First-principles data

[r²SCAN+rVV10] non-crystalline Hf₂₃.₃La₉.₂Si₅.₆Al₂O₂₉.₉N₂₉.₉ (remark: a learned potential made the glass; this method failed its lab check; its conductivities tend to be low): Allen-Feldman thermal conductivity at 300 K = 0.700 W m⁻¹ K⁻¹, α(300 K) = 0.313 mm²/s
[r²SCAN+rVV10] amorphous In40Ga33Zn27 oxide (remark: a learned potential made the glass; this method failed its lab check; its conductivities tend to be low): Allen-Feldman thermal conductivity at 300 K = 0.765 W m⁻¹ K⁻¹, α(300 K) = 0.300 mm²/s
[r²SCAN+rVV10] amorphous Hf65Al35 oxide (remark: a learned potential made the glass; this method failed its lab check; its conductivities tend to be low): Allen-Feldman thermal conductivity at 300 K = 0.825 W m⁻¹ K⁻¹, α(300 K) = 0.327 mm²/s
[r²SCAN+rVV10] non-crystalline Si₂₃.₅Mg₂₀.₈O₃₁.₈N₂₄ (remark: a learned potential made the glass; this method failed its lab check; its conductivities tend to be low): Allen-Feldman thermal conductivity at 300 K = 1.19 W m⁻¹ K⁻¹, α(300 K) = 0.526 mm²/s
[r²SCAN+rVV10] amorphous Si60Ba40 oxide (remark: a learned potential made the glass; this method failed its lab check; its conductivities tend to be low): Allen-Feldman thermal conductivity at 300 K = 0.513 W m⁻¹ K⁻¹, α(300 K) = 0.289 mm²/s
[r²SCAN+rVV10] amorphous Ge30Te40Se30 (remark: a learned potential made the glass; this method failed its lab check; its conductivities tend to be low): Allen-Feldman thermal conductivity at 300 K = 0.128 W m⁻¹ K⁻¹, α(300 K) = 0.106 mm²/s
[r²SCAN+rVV10] non-crystalline Ti₁₉.₈Ge₇.₁Nb₅.₅O₆₇.₆ (remark: a learned potential made the glass; this method failed its lab check; its conductivities tend to be low): Allen-Feldman thermal conductivity at 300 K = 0.958 W m⁻¹ K⁻¹, α(300 K) = 0.401 mm²/s
[r²SCAN+rVV10] non-crystalline Y₁₈.₂Si₁₀.₅Zr₇.₆O₆₃.₆ (remark: a learned potential made the glass; this method failed its lab check; its conductivities tend to be low): Allen-Feldman thermal conductivity at 300 K = 0.808 W m⁻¹ K⁻¹, α(300 K) = 0.356 mm²/s
[r²SCAN+rVV10] non-crystalline antimony-selenium (42 at.% Sb and 58 at.% Se) (remark: a learned potential made the glass; this method failed its lab check; its conductivities tend to be low): Allen-Feldman thermal conductivity at 300 K = 0.180 W m⁻¹ K⁻¹, α(300 K) = 0.138 mm²/s
[r²SCAN+rVV10] amorphous Si41Al38Ca21 oxynitride with 50% N (remark: a learned potential made the glass; this method failed its lab check; its conductivities tend to be low): Allen-Feldman thermal conductivity at 300 K = 1.16 W m⁻¹ K⁻¹, α(300 K) = 0.530 mm²/s
[r²SCAN+rVV10] non-crystalline germanium-tellurium-selenium (15 at.% Ge, 18 at.% Te and 67 at.% Se) (remark: a learned potential made the glass; this method failed its lab check; its conductivities tend to be low): Allen-Feldman thermal conductivity at 300 K = 0.126 W m⁻¹ K⁻¹, α(300 K) = 0.102 mm²/s
[r²SCAN+rVV10] non-crystalline Hf₂₅.₅Y₉.₄O₆₅.₁ (remark: a learned potential made the glass; this method failed its lab check; its conductivities tend to be low): Allen-Feldman thermal conductivity at 300 K = 0.840 W m⁻¹ K⁻¹, α(300 K) = 0.341 mm²/s
[r²SCAN+rVV10] amorphous Sb56Te44 (remark: a learned potential made the glass; this method failed its lab check; its conductivities tend to be low): Allen-Feldman thermal conductivity at 300 K = 0.160 W m⁻¹ K⁻¹, α(300 K) = 0.136 mm²/s
[r²SCAN+rVV10] amorphous Si91C9 at 2.411 g/cm³ (remark: a learned potential made the glass; this method failed its lab check; its conductivities tend to be low): Allen-Feldman thermal conductivity at 300 K = 0.740 W m⁻¹ K⁻¹, α(300 K) = 0.421 mm²/s
[r²SCAN+rVV10] amorphous Ge32P12S38Te18 (remark: a learned potential made the glass; this method failed its lab check; its conductivities tend to be low): Allen-Feldman thermal conductivity at 300 K = 0.177 W m⁻¹ K⁻¹, α(300 K) = 0.129 mm²/s
[r²SCAN+rVV10] non-crystalline germanium-tellurium-selenium-sulfur (19 at.% Ge, 12 at.% Te, 47 at.% Se and 22 at.% S) (remark: a learned potential made the glass; this method failed its lab check; its conductivities tend to be low): Allen-Feldman thermal conductivity at 300 K = 0.124 W m⁻¹ K⁻¹, α(300 K) = 0.0983 mm²/s
[r²SCAN+rVV10] non-crystalline In₂₈.₆Hf₉.₅O₆₁.₉ (remark: a learned potential made the glass; this method failed its lab check; its conductivities tend to be low): Allen-Feldman thermal conductivity at 300 K = 0.793 W m⁻¹ K⁻¹, α(300 K) = 0.318 mm²/s
[r²SCAN+rVV10] amorphous Si40La37Al23 oxide (remark: a learned potential made the glass; this method failed its lab check; its conductivities tend to be low): Allen-Feldman thermal conductivity at 300 K = 0.676 W m⁻¹ K⁻¹, α(300 K) = 0.330 mm²/s
[r²SCAN+rVV10] non-crystalline SiCN:H (30 at.% Si, 17 at.% C, 5 at.% N and 48 at.% H, density 2.214 g/cm³) (remark: a learned potential made the glass; this method failed its lab check; its conductivities tend to be low): Allen-Feldman thermal conductivity at 300 K = 0.841 W m⁻¹ K⁻¹, α(300 K) = 0.411 mm²/s
[r²SCAN+rVV10] non-crystalline Sn₂₄.₃In₈.₄Al₂.₅O₆₄.₉ (remark: a learned potential made the glass; this method failed its lab check; its conductivities tend to be low): Allen-Feldman thermal conductivity at 300 K = 0.800 W m⁻¹ K⁻¹, α(300 K) = 0.328 mm²/s
[r²SCAN+rVV10] non-crystalline La₁₅.₇Hf₁₃.₃Zr₁₁.₃O₃₄.₁N₂₅.₇ (remark: a learned potential made the glass; this method failed its lab check; its conductivities tend to be low): Allen-Feldman thermal conductivity at 300 K = 0.737 W m⁻¹ K⁻¹, α(300 K) = 0.340 mm²/s
[r²SCAN+rVV10] non-crystalline antimony-tellurium-selenium-sulfur (14 at.% Sb, 13 at.% Te, 64 at.% Se and 9 at.% S) (remark: a learned potential made the glass; this method failed its lab check; its conductivities tend to be low): Allen-Feldman thermal conductivity at 300 K = 0.140 W m⁻¹ K⁻¹, α(300 K) = 0.110 mm²/s
[r²SCAN+rVV10] amorphous Hf51Al34Ti15 oxide (remark: a learned potential made the glass; this method failed its lab check; its conductivities tend to be low): Allen-Feldman thermal conductivity at 300 K = 0.932 W m⁻¹ K⁻¹, α(300 K) = 0.359 mm²/s
[r²SCAN+rVV10] non-crystalline In₂₂.₁Zn₉.₇Sn₈.₅O₅₉.₈ (remark: a learned potential made the glass; this method failed its lab check; its conductivities tend to be low): Allen-Feldman thermal conductivity at 300 K = 0.782 W m⁻¹ K⁻¹, α(300 K) = 0.307 mm²/s